First-principles data

According to HSE06, the point defect Ga_P in zincblende gallium monophosphide (F-43m) (charge -1, spin 1/2, about Cs symmetry, nucleus: Ga with 4 P at 2.36 Å, 6.01 Å from the atom with the most spin, mean of 2 alike) (remark: the isotropic part lacks core polarization) has a gallium-69 contact hyperfine constant of 48.2 MHz and a dipolar hyperfine coupling T(⁶⁹Ga) (A∥ = A_iso + 2T) of 5.62 MHz.

At the PBEsol on HSE06 geometries level, the Ca_Ga-Cl_O associate in beta-gallium sesquioxide (C2/m) (charge +1, spin 1/2, on the O site with 3 Ga at a mean 1.91 Å and the Ga site with 6 O at a mean 2.00 Å, about C1 symmetry, nucleus: Ga with 4 O at 1.81 to 1.91 Å, 1.91 Å from the atom with the most spin) (remark: the isotropic part lacks core polarization) shows a gallium-69 contact hyperfine constant of -62.0 MHz and a dipolar hyperfine coupling T(⁶⁹Ga) (A∥ = A_iso + 2T) of 1.78 MHz.

At the r²SCAN on HSE06 geometries level, the point defect Rh_Ga in wurtzite gallium mononitride (charge 0, spin 1, about C3v symmetry, nucleus: Ga with 4 N at 1.94 to 1.95 Å, 6.39 Å from the atom with the most spin, mean of 6 alike) (remark: the isotropic part lacks core polarization; in a test radical the isotropic part was over 25% off the all-electron value) shows a gallium-69 contact hyperfine constant of 3.54 MHz and a dipolar hyperfine coupling T(⁶⁹Ga) (A∥ = A_iso + 2T) of 0.32 MHz.

According to HSE06, the Ga_Al-Cu_i associate in corundum (aluminum(III) oxide) (charge 0, spin 1/2, about C3 symmetry, nucleus: Ga with 3 O at 1.91 to 1.92 Å and 1 Cu at 2.10 Å, part of the defect and with the most spin) (remark: this charge is never the stable one; the isotropic part lacks core polarization) has a gallium-69 contact hyperfine constant of 5852 MHz and a dipolar hyperfine coupling T(⁶⁹Ga) (A∥ = A_iso + 2T) of 51.8 MHz.

At the PBEsol on HSE06 geometries level, the point defect Fe_i in cubic gallium monoarsenide (charge +1, spin 3/2, about C3v symmetry, nucleus: Ga with 4 As at 2.39 to 2.50 Å and 1 Fe at 2.62 Å, 2.62 Å from the atom with the most spin) (remark: the isotropic part lacks core polarization) shows a gallium-69 contact hyperfine constant of -16.0 MHz and a dipolar hyperfine coupling T(⁶⁹Ga) (A∥ = A_iso + 2T) of -0.67 MHz.

At the PBEsol on HSE06 geometries level, the F_O-Ga_Zr associate in monoclinic zirconium(IV) oxide (P2_1/c) (charge -1, spin 1/2, on the O site with 3 Zr at a mean 2.09 Å, about C1 symmetry, nucleus: Ga with 3 O at 1.92 to 2.07 Å, part of the defect and with the most spin) (remark: this charge is never the stable one; the isotropic part lacks core polarization) shows a gallium-69 contact hyperfine constant of 6497 MHz and a dipolar hyperfine coupling T(⁶⁹Ga) (A∥ = A_iso + 2T) of 32.4 MHz.